DFT results

According to r²SCAN+U, monoclinic Na5Ce2F12 [C2/m] has a magnetization M of 0.05 μB per atom.